DFT results

Ir3Co in P-6m2; r²SCAN + SOC; Co orbital moment for magnetization along the c axis 0.099 μB; cobalt orbital moment m_orb for S ∥ a 0.072 μB
NiHg2Tl2Cl8 in C2/m; r²SCAN+U+rVV10; ΔE_hull 39 meV/atom; calculated density 5.71 g cm⁻³; formation energy with SOC -0.904 eV/atom
Ga4Fe3Hf2 in Fmmm; r²SCAN + SOC; Ga orbital moment for magnetization along the c axis 0.003 μB; μ_orb of Hf (spins ∥ b) -0.031 μB; μ_orb of Ga (spins ∥ b) -0.005 μB
AlZnPt2Ca in I-4m2; r²SCAN; platinum electric field gradient (Vzz) -22.3 ×10²¹ V/m²; quadrupole asymmetry parameter for platinum 0.05
AuPtPd in P3m1; r²SCAN; gold electric field gradient (Vzz) -0.63 ×10²¹ V/m²; quadrupole asymmetry parameter for gold 0.00; abs(CQ) for Au 8.27 MHz; highest pure quadrupole resonance frequency of gold 4.14 MHz
AlAuPd in P-62m; r²SCAN; abs(CQ) for Au 109 MHz; highest pure quadrupole resonance frequency of gold 61.8 MHz
V2IrC in P63/mmc; r²SCAN; abs(CQ) for Ir 282 MHz; highest pure quadrupole resonance frequency of iridium 141 MHz
LiNbO3-type zinc metatitanate in R3c, substitutional chlorine impurity at the oxygen site, under the most favorable growth conditions for the defect; r²SCAN with HSE06 band edges (remark: further charges may be stable); defect formation energy of the +1 charge state for EF at the valence band edge -1.13 eV
Pt6HfMg in P4/mmm; r²SCAN; hafnium electric field gradient (Vzz) -2.13 ×10²¹ V/m²
YPt2Al9 in I41/amd; r²SCAN; platinum electric field gradient (Vzz) 11.9 ×10²¹ V/m²; quadrupole asymmetry parameter for platinum 0.04
Pd3CaRb2F12 in P-1; r²SCAN; heat of formation -2.3 eV/atom
Al7Au3Tb in R-3c; r²SCAN; gold electric field gradient (Vzz) -6.10 ×10²¹ V/m²; quadrupole asymmetry parameter for gold 0.86; abs(CQ) for Au 80.6 MHz; highest pure quadrupole resonance frequency of gold 45.0 MHz
GaVNb in Imma; r²SCAN + SOC; MAE per unit volume 0.019 MJ/m³; MAE 0.0055 meV per magnetic atom
Fe3Pt in Cmcm; r²SCAN + SOC; μ_orb of Pt (spins ∥ b) 0.122 μB; Pt orbital moment for magnetization along the c axis 0.116 μB
La12Co6Al in Im-3; r²SCAN + SOC; La orbital moment for magnetization along the c axis -0.012 μB; lanthanum orbital moment m_orb for S ∥ a -0.007 μB; cobalt orbital moment m_orb for S ∥ a 0.045 μB
LaMg3Co8 in R3m; r²SCAN + SOC; La orbital moment for magnetization along the c axis -0.014 μB; lanthanum orbital moment m_orb for S ∥ a -0.019 μB
VCa2N3 in C2/c; r²SCAN; effective mass of the hole polaron 2.1 m₀
CdAg4Ge2S7 in Cc; r²SCAN + SOC (remark: The undoped crystal's own electrons and holes change the coefficient by 10 μV/K or more up to 10¹⁸ per cm³ at 900 K, and the second set's often at heavier doping and lower temperature too. Those values hang on the gap, and on giving electrons and holes the same relaxation time. r2SCAN usually makes a gap too narrow. HSE06 gives these bands a gap of 1.85 eV); intrinsic conductivity normalised by the scattering time τ along the axis of highest σ at 600 K 0.00013 ×10¹⁸ per Ω m s; electrical conductivity divided by relaxation time (undoped, second-best conducting axis, 600 K) 0.00011 ×10¹⁸ per Ω m s; undoped σ/τ along the least conducting axis at 600 K 0.00011 ×10¹⁸ per Ω m s
RhMnLaSi2 in I-4m2; r²SCAN + SOC; MAE per unit volume 0.0038 MJ/m³; MAE 0.0021 meV per magnetic atom
SnO(001) [P4/nmm]/BiOF(001) [P4/nmm] heterointerface; r²SCAN+rVV10 with HSE06 band edges (remark: this method missed its lab check); CBO (film relative to the substrate) -0.99 eV
Ba2Sc2B4O11 in C2/c, antisite barium on the scandium sublattice, 4a site (0, 0, 0), most favorable growth conditions for the defect; r²SCAN with HSE06 band edges (remark: further charges may be stable); defect formation energy of the 0 charge state for EF at the valence band edge 2.60 eV; defect formation energy of the -1 charge state for EF at the valence band edge 3.78 eV
Cr2MnAg2S6 in C2/m; r²SCAN + SOC; MAE per unit volume 0.032 MJ/m³; MAE 0.015 meV per magnetic atom
Sn(100) on Sr-ended SrMoO3(001) (cubic perovskite structure); r²SCAN+rVV10; interface distance d_int 3.09 Å
MnGa2Se2S2 in P1; r²SCAN; root-mean-square displacement of Mn along one axis at 298 K 0.115 Å; root-mean-square displacement of Ga along one axis at 298 K 0.104 Å; root-mean-square displacement of Se along one axis at 298 K 0.105 Å; root-mean-square displacement of S along one axis at 298 K 0.107 Å